First-principles data

CrNbC2 (R-3m) / revPBE (remark: doubtful: it includes the strain energy of another functional's geometry) / formation energy -0.2 eV/atom